crystal; space group; system; method; remark; result
ordered Ta0.5Nb0.5C; P1, no. 1; molybdenum replacing niobium (Mo_Nb) (site 2 of 3), 1 out of 6; r2SCAN; -; electronic density of states near the Fermi level (within about 0.4 eV) 0.319 states/eV per atom
Pt5Al3; Pbam; Zn substituting for Al (next to 4 Al and 8 Pt), 1 in 12; PBEsol; -; electronic density of states near the Fermi level (within about 0.4 eV) 0.245 states/eV per atom
WNbSe4; P-6m2, no. 187; neutral niobium antisite on the tungsten site (Nb_W), 24-atom supercell; optB88-vdW; -; electronic density of states near the Fermi level (within about 0.4 eV) 0.577 states/eV per atom
MoSi2-type CuHf2; I4/mmm, no. 139; zirconium replacing hafnium (Zr_Hf), 1 out of 18; r2SCAN; -; electronic density of states near the Fermi level (within about 0.4 eV) 0.550 states/eV per atom
L12 Rh3Ti; -; -; PBEsol; -; electronic density of states near the Fermi level (within about 0.4 eV) 0.848 states/eV per atom
GaCaN; P4/nmm, no. 129; zinc replacing gallium (Zn_Ga), doped with 25% zinc; PBE; -; electronic density of states near the Fermi level (within about 0.4 eV) 0.165 states/eV per atom
Fe2YSi2; I4/mmm, no. 139; antimony replacing silicon (Sb_Si), 1 out of 10; LDA; doubtful; electronic density of states near the Fermi level (within about 0.4 eV) 0.821 states/eV per atom
ZrTiC2; P4/mmm; neutral Zr-on-Ti antisite, 32-atom cell; r2SCAN; -; electronic density of states near the Fermi level (within about 0.4 eV) 0.139 states/eV per atom
Ge2Si3C3Sn2; R3m, no. 160; bismuth replacing tin (Bi_Sn) (3-fold site), 1 out of 8; PBEsol; -; electronic density of states near the Fermi level (within about 0.4 eV) 0.125 states/eV per atom
Al4Li5; C2/m, no. 12; zinc replacing aluminum (Zn_Al) (next to 3 Al and 11 Li), 1 out of 32; r2SCAN+rVV10; -; electronic density of states near the Fermi level (within about 0.4 eV) 0.152 states/eV per atom
ZnPd2Ti; P4/mmm, no. 123; -; WC; -; electronic density of states near the Fermi level (within about 0.4 eV) 0.851 states/eV per atom
Al8N5P3; P3m1, no. 156; -; WC; -; electronic density of states near the Fermi level (within about 0.4 eV) 0.060 states/eV per atom
Ag3Fe; Pm-3m, no. 221; -; LDA; not the ground state; "electronic density of states near the Fermi level (within about 0.4 eV) 1.290 states/eV per atom; spin polarisation in the vicinity of the Fermi level -79.39 %; largest local magnetic moment (spin contribution) 3.037 μ_B"
C15 Ir2Y; -; -; LAK; -; electronic density of states near the Fermi level (within about 0.4 eV) 0.746 states/eV per atom
Al5Rh2Ru3; C2/m, no. 12; tin replacing aluminum (Sn_Al) (next to 4 Rh and 4 Ru), doped with 10% tin; PBE; doubtful; electronic density of states near the Fermi level (within about 0.4 eV) 0.362 states/eV per atom
Fe3Re; P63/mmc, no. 194; cadmium replacing rhenium (Cd_Re), doped with 25% cadmium; PBEsol; -; "electronic density of states near the Fermi level (within about 0.4 eV) 1.163 states/eV per atom; spin polarisation in the vicinity of the Fermi level -13.23 %; total magnetic moment per cell 7.058 μ_B; largest local magnetic moment (spin contribution) 1.472 μ_B"
TaSSe; P3m1, no. 156; arsenic replacing selenium (As_Se) (site 4 of 4), doped with 6.25% arsenic; PBE+D3(BJ); -; electronic density of states near the Fermi level (within about 0.4 eV) 0.653 states/eV per atom
Ni3Pd2Ir3Si4; Pm, no. 6; -; optB86b-vdW; -; electronic density of states near the Fermi level (within about 0.4 eV) 0.446 states/eV per atom
Cu2LaGe2; I4/mmm, no. 139; -; PBE; -; electronic density of states near the Fermi level (within about 0.4 eV) 0.278 states/eV per atom
Fe2Pt3Ni3; P4mm; -; WC; -; "electronic density of states near the Fermi level (within about 0.4 eV) 0.928 states/eV per atom; spin polarisation in the vicinity of the Fermi level -50.18 %; largest local magnetic moment (spin contribution) 3.196 μ_B"
NbSiC2; R3m, no. 160; neutral interstitial copper (Cu_i), 28-atom supercell; PBE; -; electronic density of states near the Fermi level (within about 0.4 eV) 0.357 states/eV per atom
AlY2Si2; Immm, no. 71; -; PBE; -; electronic density of states near the Fermi level (within about 0.4 eV) 0.440 states/eV per atom
Zn3LaSi2; P6/mmm, no. 191; -; PBEsol; -; electronic density of states near the Fermi level (within about 0.4 eV) 0.440 states/eV per atom
Zr2NbN3; P-3m1; -; LAK; -; electronic density of states near the Fermi level (within about 0.4 eV) 0.368 states/eV per atom